Simulation summary

formula & case & theory & remark & stable charge state for E_F from E_V to E_C in Si0.75Ge0.25 [e] \\
\hline
an O vacancy near the interface of HfO2/SiO2 on Si0.75Ge0.25(001) strained to Si & 2.5 Å into the amorphous SiO2 from interface 1, the upper (001) face of Si0.75Ge0.25 against SiO2, at a site bonded to 2 Si & HSE06 hybrid DFT & one site in one model; shallow levels aren't counted & 0.00 \\
2 F added to a regular Si-Si bond near the interface of SiO2 on Si-strained Si0.75Ge0.25(001) & at a depth of 1.5 Å in the Si0.75Ge0.25 from interface 1 & HISS & one site in one model; shallow levels aren't counted; includes a wider rearrangement of the stack; its depth differs with its charge & 0.00 \\
In on Si's site near the interface of pseudomorphic Si0.75Ge0.25 on Si(001) & 2.0 Å from interface 1 into the Si, bonded to 4 Si atoms & HISS & one site in one model; shallow levels aren't counted & -1 \\